DFT results

Crystal & System & Theory & Remark & Highest optical phonon frequency at Γ [cm^-1] \\
\hline
M-fergusonite lutetium niobate & +1.6% uniaxial deformation along [100] & r2SCAN & without LO-TO splitting & 804 \\